When LaAu3Zn5 [P4/nmm] (no spin) is calculated with r2SCAN, the density ρ is 10.72 g/cm^3, the E_coh per atom is 2.81 eV atom⁻¹ and the D(E_F) is 0.367 per eV per atom.